Simulation summary

Bi2 Ca1 O6 (P4_2/mnm), neutral Bi vacancy, supercell of 36 atoms / HISS / calculated widest gap near the Fermi level 1.645 eV / calculated gap between filled and empty levels 1.645 eV / net spin moment of the cell 5 μB / largest spin moment on one atom 0.907 μB
Sc3PdAg3O8 (C2/m) / DFT-HSE06 / calculated widest gap near the Fermi level 2.212 eV / calculated gap between filled and empty levels 2.212 eV